When Cu(hfac)2 adsorbed on Al-terminated θ-CuAl2(001) precovered with 3.8 CH3 per nm² (1.83 nm² cell, hfac: hexafluoroacetylacetonate) is calculated with rev-vdW-DF2 (remark: the surface itself rearranges; it may split as it lands; the search may have missed a lower arrangement of the layer), the d_min(Cu_ads-Cu_surf) is 2.41 angstrom, the minimum adsorbate–surface Cu–Al distance is 2.57 angstrom, the minimum adsorbate–surface O–Al distance is 1.79 angstrom, the minimum adsorbate–surface C–Al distance is 2.14 angstrom, the minimum adsorbate–surface F–Al distance is 2.41 angstrom and the length of the longest Cu-O bond within the adsorbed species is 2.13 angstrom.